With DFT (r2SCAN), we obtain for a neutral N monovacancy (VN) (next to 1 B) in Ga₂BN₃ [Imm2] (30 atoms per supercell) (remark: doubtful: the result may have an error that comes from the set-up or the analysis) an average outward displacement of the defect's nearest neighbors of 0.421 Å.
Calculations on a (110)-oriented surface of VMo [Fd-3m] (12.9-Å-thick slab) with hybrid DFT (HSE06) yield a calculated E_g of 0.00 eV.
Calculations on Sr₂Zn₆Ga₃ [P-62m] with DFT (PBEsol) yield a bulk modulus of 56 GPa.
Calculations on CsErS₂ [R-3m] with LDA+U yield a net magnetic moment μ of 0.75 Bohr magnetons per atom.
With hybrid DFT (HSE06), we obtain for a (11-20)-oriented surface of CoPt₂Cu [R3m] (8.0-Å-thick slab) a mean density of states in a window of roughly ±0.2 eV centred on E_F of 0.289 states/eV per atom and a maximum local spin moment of 2.340 μB.
With hybrid DFT (HSE06), we obtain for NiZnAs [P4/nmm] a mean density of states in a window of roughly ±0.4 eV centred on E_F of 0.288 states/eV per atom.
With DD-r2SCANH, we obtain for Bi substituting for Po (BiPo) in Cs₂PoI₆ [Fm-3m] (1 in every 4 substituted) a calculated widest band gap in the vicinity of the Fermi level of 1.907 eV, a total spin magnetic moment of the cell of 1 μB and a maximum local spin moment of 0.102 μB.
Calculations on Nb substituting for Ti (NbTi) in Ti₄Co₇Ge₆ [Im-3m] (1 in every 8 substituted) with SG4 yield a substitution energy E_sub of 0.81 eV.
With MACE-MPA-0 (machine-learned potential), we obtain for Lu2O2Se [P63/mmc] a formation energy from the elements of -3.26 eV per atom.
Calculations on Mn2Co4Ga2C [I4/mmm] with DFT (r2SCAN) (remark: doubtful: it relaxed to a cell whose proportions differ from the given one's by over 8%) yield a wavenumber of the lowest-lying optical phonon at the Brillouin zone centre (negative if imaginary) of 99.30 cm-1.
Calculations on a (110)-oriented surface of TiRh₄Al₅ [P4/mmm] (4.2-Å-thick slab) with DFT (r2SCAN) yield a ⟨d_NN⟩ of 2.529 Å, a height difference between the highest and lowest nuclei in the film of 2.109 Å and a shortest interatomic distance of 2.474 Å.
With rVV10, we obtain for AgC₂S₂O₆F₆ [P-1] a mean density of states in a window of roughly ±0.4 eV centred on E_F of 0.157 states/eV per atom.
With PET-MAD-S 1.6 (machine-learned potential), we obtain for a neutral Te antisite on the Cd site (TeCd) in CdZn₂STe₂ [C222] (24 atoms per supercell, pure elements as reference) a formation energy of 2.40 eV.
Calculations on the (11-20) surface of SrRh2Zn [R-3m] (10.9 Å film) with hybrid DFT (HSE06) yield a WF of 3.65 eV.
Calculations on the (010) surface of YNiZn3 [P21/m] (8.0 Å film) with PET-OMat-S (machine-learned potential) yield a surface energy per unit area of 1.12 J m-2.
With DFT (PBEsol), we obtain for Cl substituting for Se (next to 1 Hf and 2 Ti) in a sheet of HfTi2VSe8 (1 in 16) a mean density of states in a window of roughly ±0.4 eV centred on E_F of 0.427 states/eV per atom, a spin polarization ratio near the Fermi energy of 40.78 %, a total spin magnetic moment of the cell of 3.298 μB and a maximum local spin moment of 1.230 μB.
Calculations on P substituting for As (PAs) (site 3 of 3) in Ba₂Au₃CuAs₄ [C222] (1 in every 12 substituted) with hybrid DFT (HSE06) yield a mean density of states in a window of roughly ±0.4 eV centred on E_F of 0.297 states/eV per atom.
Calculations on a neutral In interstitial in Hf6PtIn2 [P-62m] (27-atom cell, from the pure elements) with SevenNet-0 (machine-learned potential) yield a formation energy of 3.26 eV.
Calculations on Zn substituting for Ga (site 2 of 3) in Mg2CuGa8 [Cmmm] (1 in 24) with DFT (r2SCAN) yield a substitution energy E_sub of -0.05 eV.
With DFT (PBEsol), we obtain for a neutral Ti antisite on the Hf site (TiHf) in HfTiInAl [P4mm] (32 atoms per supercell) a mean density of states in a window of roughly ±0.4 eV centred on E_F of 0.773 states/eV per atom.
With DFT (PBEsol), we obtain for a (110) thin film of MgYAuAg (approx. thickness 7 Å, Cu instead of the outermost Ag) a ⟨d_NN⟩ of 2.804 Å, an out-of-plane distance between the outermost atoms of 4.898 Å and a nearest-neighbour distance from a substitution site to the rest of the slab of 2.701 Å.
With vdW-DF-cx, we obtain for the (110) surface of HfTe4 [P4/mcc] (18.4 Å film) a WF of 4.55 eV.
Calculations on W₃VS₅Se₃ [P3m1] with DFT (LDA) (remark: doubtful: the run may have ended in a false, metastable or unconverged electronic or spin state) yield a spin polarization ratio near the Fermi energy of -0.97 % and a maximum local spin moment of 0.231 μB.
Calculations on the (010) surface of Ga6PAs5 [Cm] (17.9 Å film) with PBEsol+D3(BJ) yield a VBM depth below vacuum of 4.96 eV.
With DFT (PBEsol), we obtain for a (11-20) thin film of TiVC₂ (thickness ≈ 7 Å, indices referred to the ordered cell, Cr substituted for the outermost V) a ⟨d_NN⟩ of 1.918 Å, an out-of-plane distance between the outermost atoms of 6.098 Å and a nearest-neighbour distance from a substitution site to the rest of the slab of 1.964 Å.
With DFT (LDA), we obtain for a neutral Se monovacancy (VSe) in PbSn₂SSe₂ [I4/mmm] (30 atoms per supercell, pure elements as reference) (remark: doubtful: it includes the strain energy of another functional's geometry) a formation energy of 2.60 eV.
Calculations on Ca₄Cu₃AgTe₄F₄ [I-42m] with SOGGA11-X (remark: doubtful: it includes the strain energy of another functional's geometry) yield an excess enthalpy over a mechanical mixture of P4/nmm CaCuTeF and P4/nmm CaAgTeF of 10.15 meV per atom.
Calculations on HfPtPd2 [Cmcm] with hybrid DFT (HSE06) yield a mean density of states in a window of roughly ±0.2 eV centred on E_F of 0.202 states/eV per atom.
Calculations on a (100) film of RhPt5 (about 10 Å thick) with DFT (PBEsol) yield a cell parameter a of 3.894 Å, a cell parameter along the b axis of 11.70 Å, a ⟨d_NN⟩ of 2.706 Å and an out-of-plane distance between the outermost atoms of 7.672 Å.
With DFT (PBEsol), we obtain for FePtNi₂ [I-4m2] a bulk modulus of 231 GPa.
Calculations on a (100)-oriented surface of MgLaIrGe₂ [I-4m2] (10.4-Å-thick slab) with DFT (PBEsol) yield a surface energy per unit area of 1.39 J m-2.
With PBEsol+D3(BJ), we obtain for Sb substituting for Sn (next to 5 S and 1 Te) in Sn4S6SeTe [Cm] (1 in 8) a calculated highest occupied to lowest unoccupied eigenvalue gap of 0.000 eV.